Within r2SCAN, tetragonal Ca₄CI₄ (space group I4/mmm) (pressurized to 4.5 GPa) is found to have a dilatation ΔV/V of -9.495 %.
tetragonal WGe₂ (space group I4/mmm) (pressurized to 3 GPa) was studied in PBEsol, where its DOS within ~0.2 eV of EF equals 0.274 states/eV per atom and its average electron speed at the Fermi level equals 4.675 10⁵ m/s.
Within GLLB-SC, Mg2Cd4S3Se3 (space group P3m1) is found to have a hole effective mass mh* harmonically averaged over directions of 0.502 m0.
Within PBEsol, C49 TiSi2 (space group Cmcm) is found to have a maximum distance from Si to its first-shell neighbors of 3.100 angstrom.
TiWSi4 (space group Amm2) was studied in MACE-MPA-0 (machine-learned potential) (remark: doubtful: it relaxed to a cell whose proportions differ from the given one's by over 8%), where its K0 equals 141 GPa.
trigonal InAlNSb (space group P3m1) (+1.5% [112̄0]/[11̄00] shear strain) was studied in PBEsol+D3, where its DOS within ~0.2 eV of EF equals 0.238 states/eV per atom.
Within r2SCAN, monoclinic ordered CuIn₀.₅Al₀.₅O₂ (space group P2/m) is found to have a me* of 0.57 m0.
tetragonal ordered Hf₀.₂₅Zr₀.₇₅O₂ (space group P4̄m2) (+1.6% [110] uniaxial strain) was studied in r2SCAN (remark: doubtful), where its hole effective mass mh* harmonically averaged over directions equals 1.480 m0.